{"compound": "MgSO₄·H₂O", "space_group": "C2/c", "method": "DFT-r2SCAN", "highest longitudinal-optic (LO) polar mode frequency [cm⁻¹]": 3393}
{"compound": "La4Ti5Si4O22", "space_group": "C2/m", "method": "r²SCAN+U and PBEsol+U", "highest longitudinal-optic (LO) polar mode frequency [cm⁻¹]": 1181}
{"compound": "DyPtSb", "space_group": "F-43m", "method": "DFT-r2SCAN", "highest longitudinal-optic (LO) polar mode frequency [cm⁻¹]": 154}
{"compound": "Ba2Bi2O7", "space_group": "Imma", "method": "DFT-r2SCAN", "highest longitudinal-optic (LO) polar mode frequency [cm⁻¹]": 625}
{"compound": "MgS₅Zn₄", "space_group": "P3m1", "method": "DFT-r2SCAN", "highest longitudinal-optic (LO) polar mode frequency [cm⁻¹]": 421}
{"compound": "T′-phase CuO₄Pr₂", "method": "r²SCAN and HSE06", "highest longitudinal-optic (LO) polar mode frequency [cm⁻¹]": 608}
{"compound": "AgGa₅S₈", "space_group": "P-42m", "method": "DFT-r2SCAN", "highest longitudinal-optic (LO) polar mode frequency [cm⁻¹]": 396}
{"compound": "dehydroxylated pyrophyllite (Al2Si4O11)", "space_group": "P-1", "method": "r²SCAN and r²SCAN+rVV10", "highest longitudinal-optic (LO) polar mode frequency [cm⁻¹]": 1253}